| formula | space group | case | functional | remark | result |
|---|---|---|---|---|---|
| Li₃Ni₂Al₃ intermetallic | P6̄2m | - | r²SCAN | the magnetic order is undecided | maximum local magnetic moment 0.07 μB; μ0M 0.01 T; abs((N_↑ − N_↓)/(N_↑ + N_↓)) at EF 15 %; lowest energy among non-FM spin configurations, referenced to FM 1 meV per magnetic atom |
| cadmium tin iodide CdSnI₄ | P2/m | carriers: holes | HSE06 with spin-orbit coupling where it matters, averaged at 300 K | - | avg. mh* at the HSE06 level 1.02 mₑ |